thermal ALD of Ir on Ir(111) from Ir(acac)(CO)2, then O2, doses: 10 Pa for 2 s then 100 Pa for 10 s, with 5 s purges, acac: acetylacetonate / a mean-field microkinetic model on RPBE//rev-vdW-DF2 (worse than guessing on published processes) (remark: this model missed its lab check; the model has no sink for the precursor's carbon, so any that stays limits growth; etching, with solid C favoured; that may be false, as this functional puts deposition too far uphill; etching may be this functional's error) / net Ir growth per cycle (100 °C): -40 atoms/nm² / net Ir growth per cycle (200 °C): -1300 atoms/nm²